compound & symmetry & system & functional & remark & result \\
\hline
monoclinic Ga$_{2}$O$_{3}$ & - & P in an interstitial position, charge state +5, free-carrier scattering neglected, defect concentration 1 × 10²⁰ cm⁻³ & PBEsol (partly with r²SCAN force constants) + T-matrix and Boltzmann transport & the same calculation in r2SCAN missed its lab check on dopants that give free carriers; the defect's scattering is probably a little low; rough, as a distortion around the defect is nearly unstable & mean defect-induced phonon scattering rate at 1.5 THz 110 ns⁻¹; mean defect-induced phonon scattering rate at 2 THz 190 ns⁻¹; mean defect-induced phonon scattering rate at 3 THz 340 ns⁻¹; mean defect-induced phonon scattering rate at 4 THz 250 ns⁻¹; mean defect-induced phonon scattering rate at 6 THz 270 ns⁻¹ \\
ZnInGaO$_{4}$ & R3m, #160 & Al in an interstitial position, ordered model, q = +3, n$_{def}$ = 1×10²⁰ cm⁻³, without phonon-carrier scattering & r²SCAN + T-matrix and Boltzmann transport & this method missed its lab check on dopants that give free carriers; the defect's scattering is probably a little low; the real, disordered material conducts heat much less well & mean defect-induced phonon scattering rate at 0.5 THz 0.12 ns⁻¹; mean defect-induced phonon scattering rate at 1 THz 2.5 ns⁻¹; mean defect-induced phonon scattering rate at 1.5 THz 75 ns⁻¹; mean defect-induced phonon scattering rate at 2 THz 92 ns⁻¹; mean defect-induced phonon scattering rate at 3 THz 120 ns⁻¹; mean defect-induced phonon scattering rate at 4 THz 140 ns⁻¹ \\